Computed values

compound & system & theory & remark & energy measured from that of the same MIM capacitor with a polar film [meV per formula unit] & combined interface and field term in the energy relative to the polar-film capacitor [J m-2] \\
\hline
Hf$_{0.5}$Zr$_{0.5}$O$_2$(001) thin-film capacitor (monoclinic P21/c phase, Pt(110) electrodes, short-circuited) & 8 cation planes thick, ordered alloy, clamped to the polar phase's lattice, twofold axis a along the polar phase's long axis, fcc Pt strained to fit the film, abrupt single-domain model & r2SCAN+rVV10 & not checked against measurements; the electrode is strained by up to 5.7%; an electrode reconstructed; an electrode reconstructed in the reference capacitor & -22 & 0.12 \\